gold vanadium selenide (Au3VSe4) in P-43m, No. 215 was studied in WC (remark: without LO-TO splitting), where its highest-frequency Γ mode without LO–TO splitting equals 279 cm⁻¹.
Within revTPSS, La4Ag3Zn intermetallic in P4/mmm, No. 123 (at 8 gigapascals) is found to have a calculated energy band gap of 0.00 eV.
Within PBEsol, lithium zinc aluminum oxide (LiZn2AlO4) in I-42m, No. 121 is found to have a total (electronic + ionic) dielectric constant of 7.4.
Within MS-B86bl, tetragonal HfO2 (shear strain of +3.6% between the [001] and [110] directions) is found to have a ΔE vs. the undeformed cell of -0.211 meV/atom and a tangential stress of -0.078 GPa.
magnesium calcium telluride (MgCaTe2) in P4/mmm, No. 123 was studied in PET-OMAD-S+D3(BJ) (machine-learned potential), where its lowest zone-center optical phonon frequency (negative if imaginary) equals 37.87 cm⁻¹.
Within r²SCAN, Pd2Zn3 intermetallic in P-3m1, No. 164 is found to have a calculated energy band gap of 0.00 eV.
Within LDA, O6 Si2 Zr1 in P-31m, No. 162 is found to have an elastic Debye temperature θD of 874.6 K.
S1 Se1 Te2 Zr2 in P3m1, No. 156 (uniaxial [11-20] strain of +1%, laterally clamped) was studied in r2SCAN+D3(BJ), where its average nearest-neighbor distance equals 2.717 Å, its shortest bond length from Zr to its first coordination sphere equals 2.564 Å and its maximum first-shell bond length around zirconium equals 2.912 Å.
Within HSE06, Mo3AlGa2Sb3 in Fmm2 (-1.6% biaxial strain in the (100) plane) is found to have a calculated energy band gap of 0.00 eV.
Pb3PO4F3 in P1 was studied in SevenNet-0 (machine-learned potential), where its formation energy equals -2.08 eV/atom.
V3Ta5 in P4/mmm was studied in HSE06, where its lowest zone-center optical phonon frequency (negative if imaginary) equals 14.67 cm⁻¹.
TiZnBi in I4/mmm (+3.6% shear strain between [110] and [001]) was studied in PET-OMat-S (machine-learned potential), where its lowest zone-center optical phonon frequency (negative if imaginary) equals 54.62 cm⁻¹.
Within HSE06, Ag1 Be1 Cu1 S4 Si1 in I-4, No. 82 (remark: doubtful: it includes the strain energy of another functional's geometry) is found to have an enthalpy of mixing ΔH_mix from the I-42m end members BeCu2SiS4 and BeAg2SiS4 of 19.94 meV/atom.
Within r²SCAN, zirconium tin oxide (ZrSnO4) in I-4m2, No. 119 ((001)-plane biaxial strain: +2.4%) (remark: without LO-TO splitting) is found to have a highest-frequency Γ mode without LO–TO splitting of 651 cm⁻¹.
Within SCAN+rVV10, Ge3S5Se in Cm (+3% biaxial strain in the (001) plane) is found to have a cell volume per atom of 21.2 Å^3/atom.
Within LDA, Cd2Zr2Zn intermetallic in I4/mmm, No. 139 is found to have a formation energy of -0.23 eV/atom.